DFT results

| crystal | case | method | remark | result |
|---|---|---|---|---|
| NH2 on the (0001) surface of ruthenium precovered with 2.9 CH2CHCH2 species per nm² | periodic surface cell of 1.02 square nanometres | rev-vdW-DF2 | - | shortest interfacial N–Ru bond, adsorbate N to surface Ru 2.12 angstrom; N–H bond distance in the adsorbate 1.02 angstrom |
| NH2 adsorbate on a clean RuO2(110) substrate | 0.85 intact molecules per nm² | RPBE | the slab's magnetism is unchecked | closest bonding distance of adsorbate N to surface Ru 1.91 angstrom |